First-principles data

Crystal & Space group & System & Method & Remark & Result \\
\hline
TiNb₂Ge₂ & P4/mbm & - & PET-OMat-S (machine-learned potential) & - & VRH shear modulus G 94.03 GPa; Hill-averaged Young's modulus 237.0 GPa; C11 276.1 GPa; C12 110.9 GPa; C13 110.7 GPa; C33 266.1 GPa \\
Sc4PdCu2Ga & R-3m & - & PBEsol & - & ΔEf -0.53 eV per atom \\
Ca₂Ni₃ & P3̄m1 & - & SevenNet-l3i5 (machine-learned potential) & - & bulk modulus B 49 GPa \\
ZrV₃Rh₁₂ & Im3̄m & - & PET-MAD-S 1.6 (machine-learned potential) & - & ΔEf -0.49 eV per atom \\
SnNi3S4 & P-43m & - & r2SCAN & - & ΔEf -0.10 eV per atom \\
V₂Re₇ & P3̄m1 & (0001)-plane biaxial strain: -0.8% & PBEsol & - & average DOS within approximately ±0.2 eV of the Fermi level 0.797 states/eV per atom; total energy per atom referenced to zero strain 3.395 meV/atom; half-trace of the in-plane stress tensor (compression negative) -4.765 GPa \\
O (oxygen) & P4₂/mnm & - & PET-OMat-S+D3(BJ) (machine-learned potential) & - & cell volume per atom 19.6 Å^3/atom \\
V3W2C2N3 & R3m & - & r2SCAN & doubtful: the average over energy may be far from the value at the Fermi level itself, and can even change the other way & average DOS within approximately ±0.2 eV of the Fermi level 0.595 states/eV per atom \\
W₃Pd₂ & I4/mmm & (110)-plane biaxial strain: +2% & HSE06 & - & cell volume per atom 15.3 Å^3/atom \\
ZrNi4Zn2Ge & P4/mmm & - & PBEsol+DMFT & - & highest long-lived on-site d-electron moment in the paramagnetic (PM) phase 0.049 μB; largest equal-time local magnetic moment of any d shell 0.975 μB; m*/m_band 1.190 \\
MgVO3 & Cmcm & -3% biaxial strain in the (010) plane & OFR2 & - & net magnetic moment μ 0.20 μ_B/atom \\
PbHg₃S₂Se₂ & Pmm2 & Amm2 atomic arrangement & HSE06 & - & energy difference ΔE with respect to the Fmm2 ordered configuration 10.18 meV/atom \\